First-principles data

DSH run on C10H20N6NiO8S2 in P-1, at 0.5 GPa finished: theoretical band gap = 7.04 eV
PBE0 run on Sr3HfTiO7 in I4mm finished: theoretical band gap = 4.04 eV
HSE06@PBE run on GaAlPAs in Cm, No. 8 finished: theoretical band gap = 2.10 eV
GW (G0W0@HSE06) run on BiN2F5 in Immm, No. 71 finished: theoretical band gap = 7.23 eV
HSE06 run on WAsBi in I4/mmm, No. 139, constrained to the WSbBi lattice finished: theoretical band gap = 0.00 eV
HSE06 run on HfNbZn6 in P4/mmm, No. 123 finished: theoretical band gap = 0.00 eV
PBEsol+DMFT run on HfTiMoPd in P4mm, No. 99, +3.6% (001) biaxial strain finished: theoretical band gap = 0.00 eV
PBEsol run on Sc2CoSn in P4/mmm finished: theoretical band gap = 0.00 eV
r2SCAN run on AgInSe2 (silver indium selenide) in P42/m, No. 84, ε_[100] = -1%, uniaxial finished: theoretical band gap = 2.38 eV; vs experimental value: unstrained AgInSe2 (chalcopyrite, I-42d): band gap 1.24 eV
HSE06 run on Zn3InAlSe6 in R3, No. 146, under biaxial strain of +3% in the (0001) plane, other dimensions fixed finished: theoretical band gap = 2.12 eV
GW (G0W0@PBE) run on B1 rubidium fluoride, ε = +2% along [001], all other strain components zero finished: theoretical band gap = 8.99 eV; vs experimental value: unstrained RbF (Fm-3m): band gap 10.4 eV
OFR2 run on Ti3Cu4SiGe in P-6, No. 174 finished: theoretical band gap = 0.00 eV
LDA run on Hf3Zr3GaBi2 in P-62m, No. 189 finished: theoretical band gap = 0.00 eV
HSE06+D3(BJ) run on PtSe2 (platinum diselenide) in R-3m, No. 166 finished: theoretical band gap = 0.73 eV; vs experimental value: PtSe2 (1T, P-3m1): band gap 0.62 eV (film, bilayer, scanning tunneling spectroscopy)
rev-vdW-DF2 run on GeS2 (germanium disulfide) in P63/mmc, No. 194 finished: theoretical band gap = 0.00 eV; vs experimental value: GeS2 (phase not stated): band gap 3.4 eV
WC run on Ti3Sn in Pm-3m, No. 221, +1.6% (001) biaxial strain finished: theoretical band gap = 0.00 eV
MS-B86bl run on Hf3Si2 in P4/mbm, No. 127 finished: theoretical band gap = 0.00 eV
HSE06 run on UBi2O6 in P-3m1, +2% biaxial strain in the (0001) plane finished: theoretical band gap = 2.73 eV
TASK run on Ba2Zn2PSbO in Cm, on the lattice of Ba2Zn2PAsO finished: theoretical band gap = 1.17 eV
vdW-DF3-opt1 run on CH8N4O4S in P-1, No. 2, under 1 GPa pressure finished: theoretical band gap = 5.28 eV
HSE06+D3 run on TiBr2I2 in Cmmm finished: theoretical band gap = 1.28 eV
rMS-RPBEl run on CmPd3 in Pm-3m, No. 221, ε_[110] = +3%, uniaxial finished: theoretical band gap = 0.00 eV
HSEsol run on SrCa3Cu4 in P3m1, +2% uniaxial strain along [1-100] finished: theoretical band gap = 0.00 eV
PBEsol run on Au2In2Sn in P3m1, No. 156 finished: theoretical band gap = 0.00 eV
B1WC run on HgMg2Zn2STe4 in P1, No. 1, constrained to the HgZn2Cd2STe4 lattice finished: theoretical band gap = 1.78 eV
DD-r2SCANH run on BaP2O4H4 in Ccce, No. 68, ε_[001] = -0.5%, uniaxial finished: theoretical band gap = 8.36 eV